First-principles data

Within r²SCAN, hexagonal HfNb2B6 (P6/mmm) is found to have an absolute value of eQV_zz/h at the niobium nucleus of 40.4 MHz, a highest-frequency Nb NQR line of 6.74 MHz, a main component Vzz of the EFG tensor at B of -0.15 ×10²¹ V/m², an asymmetry parameter of the electric field gradient at B of 0.03, an absolute value of eQV_zz/h at the boron nucleus of 0.143 MHz and a highest-frequency B NQR line of 0.071 MHz.
Within r²SCAN+rVV10, rhombohedral Tl2ScGaCl6 (R-3) is found to have an absolute value of eQV_zz/h at the chlorine nucleus of 9.50 MHz and a highest-frequency Cl NQR line of 4.76 MHz.
Within r²SCAN+rVV10, Ba6BiSb2I3 (C2/m) is found to have an absolute value of eQV_zz/h at the antimony nucleus of 67.2 MHz and a highest-frequency Sb NQR line of 20.2 MHz.
monoclinic Na2MnCr2Se6 (C2/m) was studied in r²SCAN, where its absolute value of eQV_zz/h at the manganese nucleus equals 9.45 MHz, its highest-frequency Mn NQR line equals 2.64 MHz, its main component Vzz of the EFG tensor at Cr equals 0.98 ×10²¹ V/m², its asymmetry parameter of the electric field gradient at Cr equals 0.41, its absolute value of eQV_zz/h at the chromium nucleus equals 3.54 MHz and its highest-frequency Cr NQR line equals 1.82 MHz.
trigonal La2O2(CN2) (P-3m1) was studied in r²SCAN, where its absolute value of eQV_zz/h at the nitrogen nucleus equals 0.646 MHz and its highest-frequency N NQR line equals 0.485 MHz.
C6H2CaO4S (Pbcm) was studied in r²SCAN+rVV10, where its absolute value of eQV_zz/h at the hydrogen nucleus equals 0.202 MHz, its highest-frequency H NQR line equals 0.154 MHz, its main component Vzz of the EFG tensor at S equals 15.5 ×10²¹ V/m², its asymmetry parameter of the electric field gradient at S equals 0.36, its absolute value of eQV_zz/h at the sulfur nucleus equals 26.0 MHz and its highest-frequency S NQR line equals 13.3 MHz.
Within r²SCAN, tetragonal Sr2Pt4Zn3Sb (P-4m2) is found to have an absolute value of eQV_zz/h at the antimony nucleus of 59.2 MHz and a highest-frequency Sb NQR line of 17.8 MHz.
Within r²SCAN+U, monoclinic CrV2O6 (C2/m) is found to have an absolute value of eQV_zz/h at the vanadium nucleus of 9.08 MHz and a highest-frequency V NQR line of 1.77 MHz.
Within r²SCAN+rVV10, ReClF3 (P-1) is found to have an absolute value of eQV_zz/h at the chlorine nucleus of 23.9 MHz and a highest-frequency Cl NQR line of 13.4 MHz.
Within r²SCAN, orthorhombic LaGdNi4In2 (Pmm2) is found to have an absolute value of eQV_zz/h at the gadolinium nucleus of 170 MHz and a highest-frequency Gd NQR line of 85.5 MHz.
orthorhombic MnAlP (Pnma) was studied in r²SCAN, where its absolute value of eQV_zz/h at the aluminum nucleus equals 3.20 MHz, its highest-frequency Al NQR line equals 0.862 MHz, its main component Vzz of the EFG tensor at P equals -4.12 ×10²¹ V/m² and its asymmetry parameter of the electric field gradient at P equals 0.92.
Within r²SCAN+rVV10, monoclinic Cs2ThBr4F2 (C2/m) is found to have an absolute value of eQV_zz/h at the thorium nucleus of 4032 MHz, a highest-frequency Th NQR line of 1205 MHz, a main component Vzz of the EFG tensor at Br of 7.47 ×10²¹ V/m², an asymmetry parameter of the electric field gradient at Br of 0.90, an absolute value of eQV_zz/h at the bromine nucleus of 55.8 MHz and a highest-frequency Br NQR line of 31.5 MHz.
orthorhombic NiPt3Ga (Cmcm) was studied in r²SCAN, where its absolute value of eQV_zz/h at the gallium nucleus equals 8.74 MHz and its highest-frequency Ga NQR line equals 4.52 MHz.
tetragonal NbRu4Sn3 (I4/mmm) was studied in r²SCAN, where its absolute value of eQV_zz/h at the ruthenium nucleus equals 18.4 MHz and its highest-frequency Ru NQR line equals 5.50 MHz.
Within r²SCAN, tetragonal Co2MnIn (P4/mmm) is found to have an absolute value of eQV_zz/h at the manganese nucleus of 11.4 MHz, a highest-frequency Mn NQR line of 3.41 MHz, a main component Vzz of the EFG tensor at In of -3.68 ×10²¹ V/m², an asymmetry parameter of the electric field gradient at In of 0.00, an absolute value of eQV_zz/h at the indium nucleus of 68.8 MHz and a highest-frequency In NQR line of 11.5 MHz.
Within r²SCAN, CaZn2As2 (P-3m1) is found to have an absolute value of eQV_zz/h at the zinc nucleus of 2.92 MHz, a highest-frequency Zn NQR line of 0.876 MHz, a main component Vzz of the EFG tensor at As of -1.42 ×10²¹ V/m², an asymmetry parameter of the electric field gradient at As of 0.00, an absolute value of eQV_zz/h at the arsenic nucleus of 10.7 MHz and a highest-frequency As NQR line of 5.34 MHz.
orthorhombic Sc2Mg3Al2 (Cmmm) was studied in r²SCAN, where its absolute value of eQV_zz/h at the aluminum nucleus equals 6.09 MHz and its highest-frequency Al NQR line equals 1.77 MHz.
orthorhombic Na2MgI2Br2 (Cmmm) was studied in r²SCAN+rVV10, where its absolute value of eQV_zz/h at the magnesium nucleus equals 0.416 MHz, its highest-frequency Mg NQR line equals 0.123 MHz, its main component Vzz of the EFG tensor at I equals -7.51 ×10²¹ V/m², its asymmetry parameter of the electric field gradient at I equals 0.40, its absolute value of eQV_zz/h at the iodine nucleus equals 125 MHz and its highest-frequency I NQR line equals 36.4 MHz.
Within r²SCAN, tetragonal BaPuO2N (P4/mmm) is found to have an absolute value of eQV_zz/h at the oxygen nucleus of 1.40 MHz, a highest-frequency O NQR line of 0.374 MHz, a main component Vzz of the EFG tensor at N of 2.40 ×10²¹ V/m², an asymmetry parameter of the electric field gradient at N of 0.09, an absolute value of eQV_zz/h at the nitrogen nucleus of 1.18 MHz and a highest-frequency N NQR line of 0.914 MHz.
tetragonal Cs2Th(AsO4)2 (I41/amd) was studied in r²SCAN, where its absolute value of eQV_zz/h at the thorium nucleus equals 547 MHz, its highest-frequency Th NQR line equals 164 MHz, its main component Vzz of the EFG tensor at As equals 1.89 ×10²¹ V/m², its asymmetry parameter of the electric field gradient at As equals 0.97, its absolute value of eQV_zz/h at the arsenic nucleus equals 14.2 MHz and its highest-frequency As NQR line equals 8.13 MHz.
Within r²SCAN+U, rhombohedral K2NiP2O6 (R-3m) is found to have an absolute value of eQV_zz/h at the nickel nucleus of 0.233 MHz, a highest-frequency Ni NQR line of 0.116 MHz, a main component Vzz of the EFG tensor at P of -1.03 ×10²¹ V/m², an asymmetry parameter of the electric field gradient at P of 0.00, a main component Vzz of the EFG tensor at O of 9.13 ×10²¹ V/m² and an asymmetry parameter of the electric field gradient at O of 0.26.
tetragonal TiAuGa2 (P4/mmm) was studied in r²SCAN, where its absolute value of eQV_zz/h at the gallium nucleus equals 31.2 MHz and its highest-frequency Ga NQR line equals 15.7 MHz.
orthorhombic TiIn (Pnma) was studied in r²SCAN, where its absolute value of eQV_zz/h at the indium nucleus equals 176 MHz and its highest-frequency In NQR line equals 28.2 MHz.
V2RuGe (P21/m) was studied in r²SCAN, where its absolute value of eQV_zz/h at the germanium nucleus equals 14.3 MHz and its highest-frequency Ge NQR line equals 2.28 MHz.